| compound | system | theory | remark | E_B(Pt 4f7/2) (E_F = 0, calibrated to one experimental line) [eV] | XPS chemical shift of Pt 4f7/2 from the substrate component [eV] |
|---|---|---|---|---|---|
| bare Pt(111) slab | surface Pt atom (bonded to H and 9 Pt; level with the adsorbate-free surface's top heavy atom; one of 3 alike) beside the adsorbed product of the step RuCp2 → C10H9Ru* + H* (RuCp2 dissociates at a C-H bond of a ring), coverage 0.94 × 10¹⁴ cm⁻² | PBEsol ΔSCF on r2SCAN+rVV10 geometries | its lab check passed, but had no case like this; the program warned about the relaxation's electronic state; the product may have lower forms | 70.85 | -0.21 |